Computed values

At the ωB97M-V//ωB97X-D3(BJ) level, gaseous C2H⁺ (cation of: ethynyl radical) shows a ground-state spin multiplicity of 3.